* CoCs4MnS4 (I222): MACE-MPA-0 (machine-learned potential) mean atomic volume 33.2 Å³/atom
* γ-CuI (F-43m), Te substituting for I, 1 in 16: MACE-MPA-0+D3(BJ) (machine-learned potential) substitution energy E_sub 0.83 eV
* Mo2NbW2 (Fmm2), (010) surface, 4.5 Å thin film: DFT-PBEsol work function φ 4.60 eV
* rock-salt PbSe (Fm-3m), neutral Se-on-Pb antisite, 32-atom cell: DFT (LDA) calculated ε(lowest unoccupied) − ε(highest occupied) 0.000 eV
* AlAs4Ga5P2 (P1): GFN1-xTB (tight binding) vL (polycrystal) 4.671 km/s, polycrystalline transverse sound velocity 2.604 km/s, ΘD (elastic) 303.1 K
* As2BaCuNi (I-4m2), (100) surface, 8.4 Å thin film: DFT (LDA) (remark: doubtful: it includes the strain energy of another functional's geometry) surface energy per unit area 0.86 J/m^2
* 4Hb-Se2Ta (P63/mmc), isolated sheet, 1 layer thick: rev-vdW-DF2 work function φ 4.87 eV
* Bi2O2S (I4/mmm), N substituting for O, 1 in 10: DFT-PBEsol unit cell dimension a 3.825 Å, unit cell dimension c 11.93 Å, ⟨dNN⟩ (dopant site, 4-fold coordination) 2.235 Å, lattice volume change on a per-atom basis 0.451 %